InGa3AsPSb2 in I212121
functional: PBEsol
energy of mixing from InGa3P2Sb2 and InGa3As2Sb2 in the P-4m2 structure: -0.153 meV/atom